compound, space group, functional, computed band gap [eV]
Mg₃PdAu₅Zn₃, No. 44, HSE, 0.00
TiW3, Fm-3m, HSE, 0.00